Simulation summary

crystal, space group, system, method, remark, result
gaseous Zr(SiH3)(NMe2)3, -, name: tris(dimethylamido)(silyl)zirconium, ωB97X-D3(BJ), -, Zr-Si distance 2.742 Å; Zr-N distance (center to ligand) 2.021 Å; N-Zr-N angle 114 degrees; N-Zr-Si angle 105 degrees
"SiO2(101) (α-cristobalite, 4.9 single silanols/nm²)", -, "band of the umbrella of CH3 bonded to C (2 modes per cell) at the reacting site after the step O-HfCl3* + iPrOH → O-HfCl2(OiPr)* + HCl (earlier: HfCl4 binds at O-H and loses Cl as HCl), 1.6 nm² per periodic cell", rev-vdW-DF2, such values missed their lab check in r2SCAN+rVV10; the product may have lower forms, harmonic wavenumber (intensity-weighted mean) 1351 cm-1
Rh, Fm-3m, "step running along the [1-12] direction on the (110) facet, obtained from the unreconstructed stepped (7 5 -1) surface with single-layer steps and 6.5 Å terraces", LDA on rescaled PBEsol geometries, the same calculation in r2SCAN+rVV10 missed its lab check, step formation energy per period 304 meV; step formation energy per length 66.1 meV/Å
amorphous indium-gallium oxide (1:2 In:Ga), -, "Ga atom (bonded to 4 O; 3.00 Å from the defect) at interstitial H (charge +1; as a hydroxyl; nearest metals Ga at 2.3 Å, Ga at 2.7 Å, In at 2.7 Å, Ga at 2.8 Å and Ga at 2.9 Å)", LAK on r2SCAN geometries, such values missed their lab check; a learned potential made the glass; includes a lasting rearrangement of the glass, quadrupole coupling C_Q of ⁷¹Ga 7.7 MHz
alpha-Al2O3, -, "complex formed by a vacant oxygen site and a zinc substitutional on aluminum, charge 0, spin 1/2, about C1 symmetry, nucleus: O with 4 Al at 1.88 to 1.96 Å, 3.04 Å from the atom with the most spin", PBEsol on HSE06 geometries, -, isotropic ¹⁷O hyperfine coupling a -22.0 MHz; axial ¹⁷O hyperfine coupling b (A∥ = a + 2b) -4.70 MHz; quadrupole coupling eQVzz/h of ¹⁷O 2.57 MHz; net spin on the atom (in its Voronoi cell) 0.037 electrons
monoclinic HfO2, P21/c, "N on O's site next to Y on Hf's site, charge +3, spin 1/2, on the O site with 3 Hf at a mean 2.08 Å, about C1 symmetry, nucleus: O with 1 N at 1.34 Å, 2 Hf at 2.20 to 2.49 Å and 1 Y at 2.30 Å, 1.34 Å from the atom with the most spin", r2SCAN on HSE06 geometries, in a test radical the isotropic part was over 25% off the all-electron value, isotropic ¹⁷O hyperfine coupling a -27.4 MHz; axial ¹⁷O hyperfine coupling b (A∥ = a + 2b) -29.7 MHz
"Mg/TiC(100) (single adatom, bare surface)", -, -, transition-state theory on r2SCAN+rVV10, this method missed its lab check on barriers, rate per path of hopping in the easiest direction (25 °C) 6.9e+07 s⁻¹; rate per path of hopping in the easiest direction (100 °C) 5.3e+08 s⁻¹; rate per path of hopping in the easiest direction (250 °C) 5.4e+09 s⁻¹; rate per path of hopping in the easiest direction (400 °C) 1.9e+10 s⁻¹
monoclinic ZrO2, P21/c, "Ag on Zr's site, charge -2, spin 1/2, about C1 symmetry, nucleus: Zr with 7 O at 1.99 to 2.28 Å, 3.71 Å from the atom with the most spin", DD-PBE0 on HSE06 geometries, not checked against measurements, quadrupole coupling eQVzz/h of ⁹¹Zr -24.4 MHz
clean (100) face of silicon with p(2×2)-ordered buckled dimers, -, "band of the antisymmetric N-C stretch of CH3 bonded to N (one mode per cell) at the reacting site after the step SiMe3(NMe2) → SiMe3* + NMe2*, 1.2 nm² per periodic cell", r2SCAN+rVV10, the product may have lower forms, mean length of the stretching bonds 1.451 Å; Cartesian force constant between the bond's two atoms (along the bond) 20.6 eV/Å²
CH2CH2NCH2(ads) → CH2CHNCH2(ads) + H(ads) on Al-terminated Ni2Al3(10-11), -, -, harmonic transition-state theory on r2SCAN+rVV10//rev-vdW-DF2, the same calculation in rev-vdW-DF2 missed its lab check on barriers, "log10 of the forward rate constant in s⁻¹ (200 °C) 9.6; log10 of the forward rate constant in s⁻¹ (300 °C) 10.2; log10 of the forward rate constant in s⁻¹ (400 °C) 10.6; log10 of the backward rate constant in s⁻¹ (300 °C, per site at unit coverages) 6.4"
gaseous AlCl2(OSiH3), -, name: dichloro(siloxo)aluminium, binary-encounter-Bethe (BEB) theory on G0W0 levels//ωB97X-D3(BJ), not checked against measurements, total electron-impact ionization cross section at 100 eV 14.0 Å²; total electron-impact ionization cross section at 200 eV 10.9 Å²; total electron-impact ionization cross section at 500 eV 6.26 Å²; total electron-impact ionization cross section at 1000 eV 3.76 Å²
tetragonal SrTiO3, I4/mcm, "interstitial H, charge +1, C1 but nearly C2v symmetry, local vibrational mode: the 2nd highest of 2, a bend or wag of H across its bond to O", PBEsol at r2SCAN's lattice, the perfect host has unstable modes in r2SCAN, harmonic wavenumber 967 cm-1
zincblende Si0.5Ge0.5, -, "manganese substitutional on silicon, an ordered alloy, charge -1, spin 2, about Cs symmetry, nucleus: Si with 4 Ge at 2.39 to 2.41 Å, 3.94 Å from the atom with the most spin, mean of 2 alike", PBEsol on HSE06 geometries, may be spin-contaminated, net spin on the atom (in its Voronoi cell) -0.001 electrons
amorphous InGaZnO4 cooled from the melt at 3 K/ps, -, "O atom (bonded to 1 In, 1 Ga and 1 Zn; to 1 In, 1 Ga and 2 Zn without the defect; 2.85 Å from the defect) at an O vacancy with one H 3.7 Å away (charge -1; as H on metal; the missing O was bonded to 1 In, 1 Ga and 2 Zn; the metals nearest to the vacant site are Ga at 1.2 Å, Ga at 1.7 Å, Ga at 2.8 Å, Zn at 3.0 Å and In at 3.3 Å)", DFT (r2SCAN), "not checked against measurements; a learned potential made the glass; it may ionize in a larger cell; metals trap two of the electrons, and in HSE06 such forms are almost never as stable as charge +1; without the cell's charged background, about 0.2 eV higher per unit of positive charge; with the core hole its sign may differ", initial-state O 1s binding-energy shift (relative to its element's mean in the defect-free film) -0.15 eV; initial-state O 1s binding-energy shift (relative to the same atom without the defect) -0.51 eV
C1 Zr1, Fm-3m, "vacancy-mediated migration of germanium, occupying the C lattice site, associated with a missing C atom", optB86b-vdW on r2SCAN geometries, not checked against measurements, solute-vacancy binding energy (positive if they attract) 0.13 eV
diffusion of the pair of substitutional Si and a vacancy on Al sites along the Σ5 (310)[001] symmetric tilt grain boundary in CsCl-type RhAl, -, -, DFT-PBEsol, not checked against measurements, segregation energy from the same defect in bulk RhAl (negative if bound) -0.68 eV
SiO2/Si(001), -, "Si atom (bonded to 3 O at 1.63 to 1.65 Å and 1 B at 2.02 Å; bonded to the added B; 0.3 Å into the Si from the interface) at a Si dangling bond (backed by three Si, a model of the Pb1 centre) with B in place of the Si (charge -1; spin moment 1 μB; 1.0 Å into the Si from the interface) in a stack", PBEsol ΔSCF on HSE06 geometries, atoms' shifts narrowly missed their lab check; one small model of the interface; the frozen core made Si's shifts 12% too large in test molecules, initial-state part of the Si 2p shift (relative to the mean line inside the Si without the defect) 0.15 eV; final-state (screening) part of the Si 2p shift (relative to the mean line inside the Si without the defect) 1.13 eV
"CaTiO3 (perovskite, 8 f.u.) with 1 In-for-Ti and 1 Nb-for-Ti substitutions", -, "lowest-energy config. found, stress = 0, SG P1, pseudocubic a ≤ b ≤ c", DFT (LDA), the same calculation in PBEsol on the r2SCAN+rVV10 structure missed its lab check, optical permittivity along a 5.81; optical permittivity along b 5.81; optical permittivity along c 5.77
the reaction ScCp3(g) + 3/2 [AlI3]2(g) + 6 H2(g) → Al3Sc(s) + 3 CpH(g) + 9 HI(g), -, -, ωB97M-V with measured sublimation enthalpies and rev-vdW-DF2's formation energy of the solid, this method missed its lab check, reaction enthalpy at 298 K 11.45 eV
wurtzite AlN, P6_3mc, "complex formed by a native nitrogen interstitial and a silicon substitutional on aluminum, charge +1, spin 1/2, about Cs symmetry, nucleus: Al with 5 N at 1.85 to 2.20 Å, 2.2 Å from the atom with the most spin, mean of 2 alike", r2SCAN on HSE06 geometries, -, quadrupole coupling eQVzz/h of ²⁷Al 11.9 MHz; net spin on the atom (in its Voronoi cell) 0.017 electrons
"ZrO2:Al (Pca2₁, Al on 6.25% of cation sites, 1.56% of O sites vacant for charge balance), dopants filling adjacent (010) cation planes in turn", -, "Zr30Al2O63 cell at zero stress, coherent polarization reversal via the tetragonal structure", HSE06 on r2SCAN+rVV10 geometries, -, calculated band gap (at the transition state) 5.42 eV
Sn in place of one Si atom 5.4 Å below the Sc-terminated ScSi(010) surface, -, axes c < a < b, BEEF-vdW on rescaled rev-vdW-DF2 geometries, "the same calculation in rev-vdW-DF2 missed its lab check on pure metals; run without spin, though it may be magnetic", "substitution energy (Sn taken from solid α-Sn, Si returned to solid Si) 1.18 eV"
a free-standing (0001) film of 3 cation layers cut from wurtzite (P63mc) GaN, -, "2×2 cell, with 3 × (OH⁻ added on the positive face and H⁺ added on the negative face) per 35 Å² cell", r2SCAN+rVV10, not checked against measurements, mean bond length of O bound to 3 cations (at the polarization's positive face) 1.98 Å; mean Bader charge of O bound to 3 cations (at the polarization's positive face) -1.31 e
Mg1 O1, Fm-3m, "complex formed by a vacant oxygen site and a scandium substitutional on magnesium, lowest-energy configuration for each charge state", DD-r2SCAN, not checked against measurements, transition level above valence band (+1/0) 6.85 eV; pressure coefficient of the transition level's height above the valence band (+1/0) 9 meV/GPa; pressure coefficient of the transition level's depth below the conduction band (+1/0) 56 meV/GPa